First-principles data

Sc2CO (Pmmn) by HSE06 => theoretical least direct gap 0.33 eV, theoretical band gap with spin-orbit coupling 0.30 eV, theoretical least direct gap with spin-orbit coupling 0.33 eV